r²SCAN+rVV10 predicts that tetragonal (P42/nmc) Hf0.5Zr0.5O2 with Gd on 6.25% of the cation sites and compensating vacancies on 1.56% of the O sites (clamped to the polar phase's (001) plane at +3% biaxial strain, in its own lowest orientation, one quasi-random Hf15Zr15Gd2O63 cell) (remark: the tetragonal cell is distorted, and is tetragonal only on average) has a mean Bader charge on Gd atoms of 2.22 e, a mean Bader charge on Hf atoms of 2.72 e, a mean Bader charge on Zr atoms of 2.68 e and a mean Bader charge on O atoms of -1.36 e.
r²SCAN+rVV10 predicts that vacancy-compensated Gd-doped Pca2₁ Hf₀.₂₅Zr₀.₇₅O₂, Gd on 12.5% of cation sites and vacancies on 3.12% of O sites (σ = 0, single SQS configuration, Zr₂₁Hf₇Gd₄O₆₂) (remark: the polar phase is strongly distorted; a more distorted form of the stress-free polar phase is lower) has a mean Bader charge on Gd atoms of 2.21 e, a mean Bader charge on Zr atoms of 2.68 e, a mean Bader charge on Hf atoms of 2.72 e and a mean Bader charge on O atoms of -1.36 e.
r²SCAN+rVV10 predicts that t-phase ZrO₂ (space group P42/nmc) with 6.25 cation% Gd and 6.25 cation% Ta (σ = 0, single SQS configuration, Zr₂₈Gd₂Ta₂O₆₄) has a mean Bader charge on Gd atoms of 2.23 e, a mean Bader charge on Zr atoms of 2.70 e, a mean Bader charge on Ta atoms of 3.00 e and a mean Bader charge on O atoms of -1.34 e.
r²SCAN+rVV10 gives antipolar orthorhombic ZrO₂ (Pbca) with 6.25 cat.% Gd, 3.12 cat.% Ge and charge-compensating oxygen vacancies (1.56% of O sites) (σ = 0, single SQS configuration, Zr₂₉Gd₂GeO₆₃) a mean Bader charge on Gd atoms of 2.21 e, a mean Bader charge on Zr atoms of 2.68 e, a mean Bader charge on Ge atoms of 2.52 e and a mean Bader charge on O atoms of -1.34 e.